First-principles data

Compound, Space group, Theory, Remark, Energy of formation [eV per atom], observed
Y3PtGa3Si2, P-62m, SevenNet-0 (machine-learned potential), -, -0.82, -
CsCl-type FeSi, -, HSE06, doubtful: it includes the strain energy of another functional's geometry, 0.01, FeSi (P213): formation enthalpy = -78.659 kJ/mol (298 K)
TaW3, P4/mmm, PBEsol, -, -0.09, -
Sr3SnO4, Amm2, vdW-DF2, -, -2.74, -
MgCd4ZnTe6, P3m1, r2SCAN, -, -0.63, -
YRh2Sn, I4/mmm, r²SCAN+D3(BJ), -, -0.86, -
HfRhPdCu, Pmmm, LDA, doubtful: it includes the strain energy of another functional's geometry, -0.71, -
NbNiSi, I4/mmm, HSE06, doubtful: it includes the strain energy of another functional's geometry, -0.75, -